Q: What does DFT-PBEsol give for a (110) slab of Zr₃Ti₂Zn (ca. 9 Å thick, outermost titanium exchanged for manganese)?
A: The mean distance to the closest neighbouring atom is 2.594 Å, the thickness between the outermost atoms is 6.766 Å and the distance from a substituted site to the nearest host atom in the film is 2.444 Å.